Calculated properties

With r2SCAN, we obtain for La2NHTe [I-4m2] (at T = 600 K) a frequency at 50% cumulative lattice thermal conductivity for 100 nm grains of 66 1/cm and a frequency at 90% cumulative lattice thermal conductivity for 100 nm grains of 140 1/cm.
With r²SCAN+rVV10, we obtain for Se2S [C2] (at 600 K) a frequency at 50% cumulative lattice thermal conductivity for 100 nm grains of 45 1/cm and a frequency at 90% cumulative lattice thermal conductivity for 100 nm grains of 100 1/cm.
Calculations on BaMg3Sn2 [C2/m] (at 300 K) with r2SCAN yield a frequency at 50% cumulative lattice thermal conductivity for 100 nm grains of 47 1/cm and a frequency at 90% cumulative lattice thermal conductivity for 100 nm grains of 83 1/cm.
Calculations on FeB4O7 [P2_1/m] (at T = 300 K) with r²SCAN+U yield a frequency at 50% cumulative lattice thermal conductivity for 100 nm grains of 165 1/cm and a frequency at 90% cumulative lattice thermal conductivity for 100 nm grains of 543 1/cm.
Calculations on La4SiO8 [Pnma] (at T = 300 K) with r2SCAN yield a frequency at 50% cumulative lattice thermal conductivity for 100 nm grains of 67 1/cm and a frequency at 90% cumulative lattice thermal conductivity for 100 nm grains of 295 1/cm.
With r2SCAN, we obtain for MnGa2AlS6 [C2/c] (at T = 600 K) a frequency at 50% cumulative lattice thermal conductivity for 100 nm grains of 50 1/cm and a frequency at 90% cumulative lattice thermal conductivity for 100 nm grains of 128 1/cm.
Calculations on LaYS3 [P2_1/m] (at T = 600 K) with r2SCAN yield a frequency at 50% cumulative lattice thermal conductivity for 100 nm grains of 50 1/cm and a frequency at 90% cumulative lattice thermal conductivity for 100 nm grains of 145 1/cm.
With r²SCAN+rVV10, we obtain for Sr3Te2Se [P-3m1] (at T = 300 K) a frequency at 50% cumulative lattice thermal conductivity for 100 nm grains of 68 1/cm and a frequency at 90% cumulative lattice thermal conductivity for 100 nm grains of 112 1/cm.
Calculations on Sr3NiPtO6 [R-3c] (at T = 300 K) with r²SCAN+U yield a frequency at 50% cumulative lattice thermal conductivity for 100 nm grains of 71 1/cm and a frequency at 90% cumulative lattice thermal conductivity for 100 nm grains of 218 1/cm.
Calculations on cubic Ca2Si (at T = 300 K) with r2SCAN yield a frequency at 50% cumulative lattice thermal conductivity for 100 nm grains of 106 1/cm and a frequency at 90% cumulative lattice thermal conductivity for 100 nm grains of 179 1/cm.
With r2SCAN, we obtain for double perovskite Ca2ScOsO6 (at T = 600 K) a frequency at 50% cumulative lattice thermal conductivity for 100 nm grains of 83 1/cm and a frequency at 90% cumulative lattice thermal conductivity for 100 nm grains of 201 1/cm.
Calculations on diaspore (AlO(OH)) [Pnma] (at 600 K) with r2SCAN yield a frequency at 50% cumulative lattice thermal conductivity for 100 nm grains of 223 1/cm and a frequency at 90% cumulative lattice thermal conductivity for 100 nm grains of 486 1/cm.
Calculations on Ba3LaScS6 [R-3c] (at T = 300 K) with r²SCAN+rVV10 yield a frequency at 50% cumulative lattice thermal conductivity for 100 nm grains of 48 1/cm and a frequency at 90% cumulative lattice thermal conductivity for 100 nm grains of 165 1/cm.
With r2SCAN, we obtain for YCu3(OH)6Cl3 [P-3m1] (at T = 300 K) a frequency at 50% cumulative lattice thermal conductivity for 100 nm grains of 67 1/cm and a frequency at 90% cumulative lattice thermal conductivity for 100 nm grains of 224 1/cm.
With r2SCAN, we obtain for KNpN2 [C2/m] (at 600 K) a frequency at 50% cumulative lattice thermal conductivity for 100 nm grains of 86 1/cm and a frequency at 90% cumulative lattice thermal conductivity for 100 nm grains of 332 1/cm.
Calculations on ZnSc2Se4 spinel (at T = 300 K) with r2SCAN yield a frequency at 50% cumulative lattice thermal conductivity for 100 nm grains of 56 1/cm and a frequency at 90% cumulative lattice thermal conductivity for 100 nm grains of 151 1/cm.